Within r²SCAN, CaNi5Sc4 (space group P4/mmm) is found to have a density of states within about 0.2 eV of the Fermi energy of 0.591 states/eV per atom.
Within HISS, a Bi2Ti(010) slab (space group Fddd) (10.1 Å thick film) is found to have a density of states within about 0.2 eV of the Fermi energy of 0.480 states/eV per atom.
Within GGA-PBEsol, the (110) surface of Sr2Ca2In2N (space group I41/amd) (7.3 Å film) is found to have a density of states within about 0.2 eV of the Fermi energy of 0.591 states/eV per atom.
A thin (110)-oriented layer of AuCuMgY (thickness of about 7 Å, with substitution of the outermost Au by Pd) was studied in r²SCAN (remark: doubtful), where its density of states within about 0.2 eV of the Fermi energy equals 0.649 states/eV per atom.
A (110) film of YScCu (about 12 Å thick (on the ordered crystal's own axes), with Ag for the outermost Cu) was studied in r²SCAN, where its density of states within about 0.2 eV of the Fermi energy equals 1.360 states/eV per atom.
Within BEEF-vdW, an Au2InNi(100) slab (space group I4/mmm) (6.1 Å thick film) is found to have a density of states within about 0.2 eV of the Fermi energy of 0.599 states/eV per atom.
Within GGA-PBEsol, an Al3Ca3NiSi2(10-10) slab (space group P-62m) (17.7 Å thick film) is found to have a density of states within about 0.2 eV of the Fermi energy of 0.562 states/eV per atom.
Within SCAN+rVV10, the (10-10) surface of kotulskite (PdTe) (space group P63/mmc) (10.8 Å film) is found to have a density of states within about 0.2 eV of the Fermi energy of 0.444 states/eV per atom.
Within LDA, an AgMnZn(110) slab (space group P4/nmm) (5.9 Å thick film) is found to have a density of states within about 0.2 eV of the Fermi energy of 0.593 states/eV per atom.
Within rev-vdW-DF2, a thin (010)-oriented layer of Cu2S3Sn (thickness ≈ 11 Å, indices referred to the ordered cell, Te substituted for the outermost S) is found to have a density of states within about 0.2 eV of the Fermi energy of 0.161 states/eV per atom.
a NiAs-type IrSb(11-20) slab (8.0 Å thick film) was studied in HSE (remark: doubtful), where its density of states within about 0.2 eV of the Fermi energy equals 0.410 states/eV per atom.
Within r²SCAN, the (100) surface of Hf2TaMoSi2 (space group Pmn21) (3.5 Å film) is found to have a density of states within about 0.2 eV of the Fermi energy of 0.858 states/eV per atom.